splitting of chemisorbed SiF2I into adsorbed SiFI and a fluorine adatom on Si-terminated C54-type TiSi2(111) was studied in optB88-vdW//rev-vdW-DF2 (remark: not checked against measurements), where its surface reaction energy ΔE, each adsorbate in its own cell equals 0.40 eV.
the H-transfer step from adsorbed C2H5 to the Mo(111) surface, C2H5* → CH3CH* + H* was studied in rev-vdW-DF2 (remark: not checked against measurements), where its surface reaction energy ΔE, each adsorbate in its own cell equals -0.02 eV.
The reaction [C5H7O2]* + CoCp(CO)2 → [C5H7O2]Co(C5H5)(CO)* + CO (CoCp(CO)2 = dicarbonyl(cyclopentadienyl)cobalt) at a full inhibitor layer of acetylacetone (enol) (bound by Hacac → C5H7O2* + ½ H2; 2.5 per nm²) on clean (0001) surface of ruthenium (surface cell area 1.57 nm²) was studied in r2SCAN+rVV10 (remark: not checked against measurements), where its ΔE_rxn (separated reactants → adsorbed products) equals 1.59 eV and its reaction energy from the separated reactants to the separated products equals 1.72 eV.
The etch step (*Ge)2(*SiF)GeF + H(g) → (*Ge)2GeHF + *SiF• (H• breaking the Ge-Si dimer bond, from the Ge side) on Si0.5Ge0.5(100)-(2×1), with one F on each dimer atom (1.22 nm² cell) was studied in HSE06-D3(BJ)//r2SCAN+rVV10 (remark: not checked against measurements; one random arrangement of the alloy), where its reaction energy referenced to the separated reactants equals -1.23 eV and its best-site reaction energy, ΔEr, with the separated reactants as the zero of energy equals -1.36 eV.
Within optB88-vdW//rev-vdW-DF2, the NH3* + Br* -> NH2* + HBr* step on the Si-terminated tetragonal MoSi2(112) slab (remark: not checked against measurements) is found to have a surface reaction energy ΔE, each adsorbate in its own cell of 1.16 eV.
The reaction O-AlMe(OiPr)* + NH2 → O-Al(OiPr)(CH2)* + NH3 (hydrogen abstraction by a radical; following O-H* + AlMe2(OiPr) → O-AlMe(OiPr)* + CH4; the grafted Al is bonded to one O and one OH of the surface) on (101)-oriented alpha-cristobalite SiO2 with a silanol number of 4.9 OH/nm2 (all single silanols) (cell area 1.63 nm²) was studied in rev-vdW-DF2//r2SCAN+rVV10 (remark: not checked against measurements), where its reaction energy from separated reactants to separated products equals -0.37 eV, its net energy change for adsorption plus surface reaction, starting from separated reactants and excluding product desorption equals -1.06 eV and its energy required to desorb the gaseous product equals 0.68 eV.
Within r2SCAN+rVV10, the etch step (*Si)2SiF2 + H2O2(g) → (*Si)SiF2(OH) + *Si(OH) (H2O2 breaking the Si-Si back bond; once the site has reacted with 1 HF) on Si(100)(2×1)-H, one H atop each dimer atom (1.18 nm² supercell) (remark: not checked against measurements) is found to have a reaction energy referenced to the separated reactants of -4.92 eV and a best-site reaction energy, ΔEr, with the separated reactants as the zero of energy of -5.15 eV.
CH3C(O)2CHC(CH3)O* → acac* + O* on the Ir(111) surface (acac: acetylacetonate) was studied in r2SCAN+rVV10//rev-vdW-DF2 (remark: not checked against measurements), where its surface reaction energy ΔE, each adsorbate in its own cell equals -0.15 eV.
Cu(CH3)* + H* → Cu* + CH4* on Cu(111) was studied in optB88-vdW//rev-vdW-DF2 (remark: this method puts whole depositions too far uphill), where its surface reaction energy ΔE, each adsorbate in its own cell equals -0.64 eV.
the reaction TiCl4* + AlH2* → AlH2Cl* + TiCl3* on the Al-terminated Al3Ti(110) surface was studied in optB88-vdW//rev-vdW-DF2 (remark: this method puts whole depositions too far uphill), where its surface reaction energy ΔE, each adsorbate in its own cell equals 0.10 eV.
Within r2SCAN+rVV10, the reaction [C2H3O2]* + WF6 → F* + [C2H3O2]WF5 at a full inhibitor layer of acetic acid (bound by AcOH + NH2* → C2H3O2* + NH3; 4.3 per nm²), less one molecule per cell, on amorphous Si3N4 with 4.3 NH2 and 4.3 NH per nm² (1.16 nm² cell) (remark: not checked against measurements; its edge-sharing tetrahedra may be unusually reactive; one patch of a glass that a learned potential made; the slab has a lower form) is found to have a reaction energy from the separated reactants to the separated products of -0.14 eV.
Within RPBE//rev-vdW-DF2, the H-transfer step from adsorbed CH2NH2 to the Rh(111) surface, CH2NH2* → CH2NH* + H* (remark: not checked against measurements) is found to have a surface reaction energy ΔE, each adsorbate in its own cell of 0.20 eV.
Within r2SCAN+rVV10//rev-vdW-DF2, the TiNF3(a) → TiF3(a) + N(a) step on the TiN(100) slab with a terminating layer of N and Ti atoms (remark: this method puts whole depositions too far uphill) is found to have a surface reaction energy ΔE, each adsorbate in its own cell of 3.00 eV.
the reaction Mo((CH3)3CN)2(N(CH3)2)2* → Mo(CH3C(CH2)(CH3)N)((CH3)3CN)(N(CH3)2)2* + H* on Mo/N-terminated β-Mo2N(001) was studied in r2SCAN+rVV10//rev-vdW-DF2 (remark: this method puts whole depositions too far uphill), where its surface reaction energy ΔE, each adsorbate in its own cell equals -0.18 eV.